compound	case	functional	remark	change in adsorption energy from the clean surface (positive if weaker) [eV]
MoCl₄ adsorbed on Si-terminated tetragonal MoSi₂(112) precovered with 6.5 CH₃ per nm²	in-plane cell area 1.24 nm²	rev-vdW-DF2	this method missed its lab check on clean surfaces; the surface itself rearranges; the layer rearranges into a higher form than its reference, and a lower one may exist; it may split as it lands; the layer has a lower arrangement that the search missed; may include a further rebuilding of the surface	1.88
H₂ adsorbate on the Al₃Sc(111) slab with mixed Al–Sc termination and a pre-existing adlayer of 8.6 CH₃ units per nm²	in-plane cell area 1.16 nm²	r2SCAN+rVV10//rev-vdW-DF2	the same calculation in rev-vdW-DF2 missed its lab check on clean surfaces; it binds differently on the clean surface	0.24
chd adsorbed on Ru(0001) precovered with 3.1 Me-amd per nm²	1.59 nm² cell, Me-amd: N,N'-dimethylacetamidinate, chd: 1,3-cyclohexadiene	RPBE//rev-vdW-DF2	the same calculation in rev-vdW-DF2 missed its lab check on clean surfaces; the clean surface's cell may differ in width; it binds differently on the clean surface	0.92
CH2OH adsorbed on Rh(111) precovered with 1.9 acac per nm²	1.57 nm² cell, acac: acetylacetonate	optB88-vdW//rev-vdW-DF2	the same calculation in rev-vdW-DF2 missed its lab check on clean surfaces; the clean surface's cell may differ in width	-0.07
IrCl3 adsorbed on Si-terminated IrSi(011) (axes b < a < c) precovered with 8.3 I per nm²	1.57 nm² cell	RPBE//rev-vdW-DF2	the same calculation in rev-vdW-DF2 missed its lab check on clean surfaces; the layer rearranges into a higher form than its reference, and a lower one may exist; it may split as it lands; a bond is so stretched that an adsorbate may be little more than its pieces; an adsorbed state may be short-lived; the clean surface was searched harder than the layer	3.24
SiH4 adsorbed on Si-terminated MnP-type RhSi(011) (axes b < a < c) precovered with 15.2 Si per nm²	1.58 nm² cell	RPBE//rev-vdW-DF2	the same calculation in rev-vdW-DF2 missed its lab check on clean surfaces; it binds differently on the clean surface	0.01
C₂H₄ on the (211) surface of iridium precovered with 4.4 CO species per nm²	in-plane cell area 1.82 nm²	optB88-vdW//rev-vdW-DF2	the same calculation in rev-vdW-DF2 missed its lab check on clean surfaces; the clean surface's cell may differ in width	0.27
SiH₃N(CH₃)₂ adsorbed on Ni-terminated δ-Ni₂Si(100) (axes b < a < c) precovered with 5.7 Cl per nm²	in-plane cell area 1.05 nm²	r2SCAN+rVV10//rev-vdW-DF2	the same calculation in rev-vdW-DF2 missed its lab check on clean surfaces; the layer rearranges into a higher form than its reference, and a lower one may exist; it may split as it lands; an adsorbed state may be short-lived	0.53
atomic N adsorbed on Mo(110) precovered with 1.7 PhEt per nm²	1.75 nm² cell, PhEt: ethylbenzene	optB88-vdW//rev-vdW-DF2	the same calculation in rev-vdW-DF2 missed its lab check on clean surfaces; the search may have missed a lower arrangement of the layer; the clean surface's cell may differ in width	-0.09
Ni(CO)₄ adsorbate on the NiSi(111) slab with mixed Ni–Si termination and a pre-existing adlayer of 3.5 CH₃ units per nm²	in-plane cell area 1.16 nm²	r2SCAN+rVV10//rev-vdW-DF2	the same calculation in rev-vdW-DF2 missed its lab check on clean surfaces; an adsorbed state may be short-lived; it binds differently on the clean surface	1.04
Al(CH3)3 adsorbed on Al/Ni-terminated NiAl(110) precovered with 2.4 dmap per nm²	1.64 nm² cell, dmap: 1-dimethylamino-2-propoxide	rev-vdW-DF2	this method missed its lab check on clean surfaces; the layer has a lower arrangement that the search missed; the clean surface's cell may differ in width; it binds differently on the clean surface	0.52
Cl-precovered (4.8 atoms/nm²) Si termination of tetragonal WSi₂(112) with one C adatom added	in-plane cell area 1.24 nm²	optB88-vdW//rev-vdW-DF2	the same calculation in rev-vdW-DF2 missed its lab check on clean surfaces; the surface itself rearranges	0.12
HI on the Si-terminated (110) surface of Mo₃Si precovered with 6.7 I/nm²	in-plane cell area 1.35 nm²	RPBE//rev-vdW-DF2	the same calculation in rev-vdW-DF2 missed its lab check on clean surfaces; an adsorbed state may be short-lived; it binds differently on the clean surface	0.08
AlI₃ on chlorine-covered, Al-terminated θ-CuAl₂(001) (Cl coverage 8.2 nm⁻²)	in-plane cell area 1.46 nm²	rev-vdW-DF2	this method missed its lab check on clean surfaces; the surface itself rearranges; the layer rearranges into a higher form than its reference, and a lower one may exist; an adsorbed state may be short-lived; it binds differently on the clean surface	1.15
Al(CH3)2Cl adsorbed on Al-terminated Al3Ti(110) precovered with 15.0 F per nm²	1.4 nm² cell	RPBE//rev-vdW-DF2	the same calculation in rev-vdW-DF2 missed its lab check on clean surfaces; the surface itself rearranges; the layer rearranges into a higher form than its reference, and a lower one may exist; an adsorbate has partly split; an adsorbed state may be short-lived; the layer has a lower arrangement that the search missed; may include a further rebuilding of the surface; it binds differently on the clean surface	-0.16
Co(iPr-amd)2 adsorbed on Co/Si-terminated CoSi(100) precovered with 14.1 Si per nm²	1.56 nm² cell, iPr-amd: N,N'-diisopropylacetamidinate	rev-vdW-DF2	this method missed its lab check on clean surfaces; close to its periodic image, so may depend on the cell's size; the clean surface was searched harder than the layer; it binds differently on the clean surface	2.09